Computed values

HSEsol run on Ag1 Al2 Cu1 (#47) finished: density of states within about 0.2 eV of the Fermi energy = 0.260 states/eV per atom, avg. Fermi velocity vF = 11.34 10⁵ m/s
r²SCAN run on Hf1 Mg1 Zn4 (#191) finished: density of states within about 0.2 eV of the Fermi energy = 0.268 states/eV per atom, free-carrier plasma energy averaged over all directions = 5.616 eV, bare in-plane plasma frequency ωp,ab = 5.466 eV, c-axis Drude plasma frequency = 5.904 eV, directionally averaged resistivity–mean free path product = 13.57 10⁻¹⁶ Ω m², product of resistivity and electron mean free path in the ab plane = 13.86 10⁻¹⁶ Ω m²
r²SCAN run on Cu1 Mo1 Ta1 V1 (#216) finished: density of states within about 0.2 eV of the Fermi energy = 0.561 states/eV per atom, avg. Fermi velocity vF = 3.188 10⁵ m/s, DOS spin polarization near EF = -47.33 %, highest spin magnetic moment among all atomic sites = 1.479 μB, free-carrier plasma energy averaged over all directions = 3.312 eV, directionally averaged resistivity–mean free path product = 17.61 10⁻¹⁶ Ω m²
r²SCAN run on HfV2N (P4/nmm), on the lattice of HfTa2N (remark: doubtful) finished: density of states within about 0.2 eV of the Fermi energy = 0.542 states/eV per atom, DOS spin polarization near EF = -4.37 %, highest spin magnetic moment among all atomic sites = 1.905 μB
HSE06 run on Ni1 Pt3 Ta6 (#38), biaxial ε∥ = +0.75%, (100) plane finished: density of states within about 0.2 eV of the Fermi energy = 0.606 states/eV per atom, strain energy = 2.380 meV atom⁻¹, direction-averaged in-plane stress σip (positive for tension) = 3.100 GPa
rVV10 run on Br3 Cl1 Ge2 Sc4 (#8) finished: density of states within about 0.2 eV of the Fermi energy = 0.191 states/eV per atom
WC run on Cu3Ni (I4/mmm) finished: density of states within about 0.2 eV of the Fermi energy = 0.454 states/eV per atom, avg. Fermi velocity vF = 5.469 10⁵ m/s
GGA-PBEsol run on Co2 Mg1 Ta1 (#123) finished: density of states within about 0.2 eV of the Fermi energy = 0.740 states/eV per atom, avg. Fermi velocity vF = 2.927 10⁵ m/s, DOS spin polarization near EF = 20.87 %, isotropic shear modulus μ (Hill approximation) = 67.93 GPa, Hill-averaged Young's modulus = 174.1 GPa, elastic stiffness constant C11 = 249.8 GPa
HSE06 run on Ge1 O1 Sc4 Se2 (#10) finished: density of states within about 0.2 eV of the Fermi energy = 0.340 states/eV per atom
LDA run on Ti1 Zn1 (#129) finished: density of states within about 0.2 eV of the Fermi energy = 0.748 states/eV per atom, avg. Fermi velocity vF = 3.063 10⁵ m/s
MVS run on Ni1 Si2 W1 (#8) finished: density of states within about 0.2 eV of the Fermi energy = 0.396 states/eV per atom, avg. Fermi velocity vF = 4.155 10⁵ m/s
GGA-PBEsol run on Pt2CuAl (P4/mmm) finished: density of states within about 0.2 eV of the Fermi energy = 0.186 states/eV per atom, avg. Fermi velocity vF = 5.740 10⁵ m/s, free-carrier plasma energy averaged over all directions = 4.097 eV, bare in-plane plasma frequency ωp,ab = 3.647 eV, c-axis Drude plasma frequency = 4.873 eV, directionally averaged resistivity–mean free path product = 21.10 10⁻¹⁶ Ω m²
GGA-PBEsol run on Hg1 Sn2 Te4 Zn1 (#12) finished: density of states within about 0.2 eV of the Fermi energy = 0.382 states/eV per atom
rSCAN run on In2 Pd1 Pt1 Ti2 (#187) finished: density of states within about 0.2 eV of the Fermi energy = 0.688 states/eV per atom
HSE06 run on Ag3 Au1 (#139), biaxial ε∥ = -2%, (001) plane finished: density of states within about 0.2 eV of the Fermi energy = 0.222 states/eV per atom, avg. Fermi velocity vF = 15.11 10⁵ m/s, strain energy = 4.197 meV atom⁻¹, direction-averaged in-plane stress σip (positive for tension) = -2.229 GPa
GGA-PBEsol run on Ni1 Ti1 Zr1 (#129) finished: density of states within about 0.2 eV of the Fermi energy = 1.092 states/eV per atom, isotropic shear modulus μ (Hill approximation) = 47.18 GPa, Hill-averaged Young's modulus = 127.1 GPa, elastic stiffness constant C11 = 207.3 GPa, elastic stiffness constant C12 = 91.16 GPa, elastic stiffness constant C13 = 118.2 GPa